According to r2SCAN+rVV10, a near-interface Ga dangling bond with three N back-bonds at SiO2 on both polar faces of GaN (0.7 Å into the GaN from interface 1, the Ga face, (0001), of GaN against SiO2, total charge 0, reaction: Ga-Cl + H2O → Ga-OH + HCl) (remark: one path at one site in one model; not checked against measurements) has an energy of the initial state relative to the neutral passivated site alone and H2O in the gas of -1.48 eV, an energy of the transition state relative to the neutral passivated site alone and H2O in the gas of 0.55 eV and an energy of the final state relative to the neutral passivated site alone and H2O in the gas of 0.14 eV.